Compound; Space group; Case; Theory; Remark; Work function [eV]
Ni2Pt6Nb; -; slab cut parallel to the (100) plane, thickness t ≈ 11 Å (ordered-cell indices); optB88-vdW; -; 5.0
rhombohedral AlCu6 (11-20); R-3m, #166; d_slab = 3.9 Å; HISS; doubtful; 4.5
rhombohedral Cr4V3 (11-20); R3m, #160; d_slab = 10.1 Å; HISS; -; 4.8
IrLa3; -; slab cut parallel to the (100) plane, ≈11-Å-thick layer; PBEsol; -; 3.0
tetragonal Au6PdMg (100); I4/mmm, #139; d_slab = 6.0 Å; r²SCAN; -; 4.8
hexagonal ditungsten trinitride; P6_3/mmc, #194; freestanding sheet, 2-layer; vdW-DF3-opt2; -; 7.2
orthorhombic Ga2NiSc (010); Cmcm, #63; d_slab = 14.2 Å; PBEsol; -; 3.5
orthorhombic In2PdZr (010); Cmcm, #63; d_slab = 10.4 Å; HSE06; -; 3.9
tetragonal GaNiV (110); I4mm, #107; d_slab = 7.5 Å; LDA; -; 4.5
hexagonal GaNb4C2P (11-20); P-6m2, #187; d_slab = 6.4 Å; optB88-vdW; -; 3.7
rhombohedral CuNiSr2 (11-20); R3m, #160; d_slab = 4.2 Å; WC; -; 2.0
cubic AlRuCrHf (110); F-43m, #216; d_slab = 11.0 Å; PBEsol; -; 4.4